{"formula": "Ta2NiSi2", "sg": "P4/mbm", "xc": "r²SCAN", "ρ [g cm⁻³]": 11.17, "mean distance to the closest neighbouring atom [Å]": 2.414, "lattice parameter along the a axis [Å]": 6.150, "lattice constant c [Å]": 3.747, "⟨dNN⟩ (Ni site, 4-fold coordination) [Å]": 2.401}
{"formula": "V3Co7", "sg": "C2/m", "case": "+0.5% biaxial strain in the (100) plane", "xc": "PET-OMAD-S (machine-learned potential)", "elastic strain energy [meV/atom]": 0.753, "direction-averaged in-plane stress σip (positive for tension) [GPa]": 2.290}
{"formula": "Co5Ir2", "sg": "C2/m", "xc": "PBEsol+DMFT", "maximum long-time d-shell magnetic moment in the paramagnetic phase [Bohr magnetons]": 0.466, "largest instantaneous d-shell moment m_inst [Bohr magnetons]": 1.552, "mass enhancement factor": 1.655}
{"formula": "TiZrBi", "sg": "P4/nmm", "xc": "PBEsol+DMFT", "maximum long-time d-shell magnetic moment in the paramagnetic phase [Bohr magnetons]": 0.812, "largest instantaneous d-shell moment m_inst [Bohr magnetons]": 1.835, "mass enhancement factor": 1.624}
{"formula": "ZrGeO4", "sg": "I-4m2", "xc": "OFR2", "ΔEf [eV per atom]": -2.51}
{"formula": "RbSc2TlSe4", "sg": "P-6m2", "case": "on the lattice of RbY2TlSe4", "xc": "PBEsol", "electron effective mass m* [m₀]": 0.96}
{"formula": "La2NiP", "sg": "Pnma", "xc": "r²SCAN", "θD from the mean sound velocity [K]": 256.3}
{"formula": "In2ScPd3", "sg": "P4/mmm", "xc": "LDA (VWN)", "N(E) within ~0.2 eV of EF [states/eV per atom]": 0.459}
{"formula": "Pb2GeO4", "sg": "Pnma", "xc": "SevenNet-0 (machine-learned potential)", "lowest zone-center optical phonon frequency (negative if imaginary) [cm-1]": -71.95}
{"formula": "Ti4WC4N", "sg": "R-3m", "xc": "SevenNet-0 (machine-learned potential)", "C44 [GPa]": 133.9, "Poisson's ratio (Hill)": 0.326, "vL (polycrystal) [km/s]": 7.909, "speed of sound (shear waves, polycrystal) [km/s]": 4.023, "θD from the mean sound velocity [K]": 619.8}
{"formula": "Sr2TiOsO6", "sg": "Fm-3m", "xc": "optB86b-vdW", "N(E) within ~0.2 eV of EF [states/eV per atom]": 0.518}
{"formula": "Mg4Au3Ga", "sg": "R-3m", "xc": "WC", "N(E) within ~0.2 eV of EF [states/eV per atom]": 0.286}
{"formula": "CaGa2Se2Te2", "sg": "Cccm", "case": "+1.2% biaxial strain in the (001) plane", "xc": "HSE06", "computed band gap Eg [eV]": 1.76}
{"formula": "Sr3IrO6", "sg": "Fm-3m", "xc": "vdW-DF-C09", "net spin moment [μ_B/atom]": 0.19}
{"formula": "Tl2SbBi", "sg": "P-4m2", "xc": "SCAN+rVV10", "N(E) within ~0.4 eV of EF [states/eV per atom]": 0.205}
{"formula": "CoPdFe", "sg": "Imm2", "xc": "PBEsol", "net spin moment [μ_B/atom]": 1.58}